First-principles data

compound	symmetry	functional	calculated smallest direct gap [eV]
LuSc2Ga2N5	R-3m	DD-r2SCANH	2.779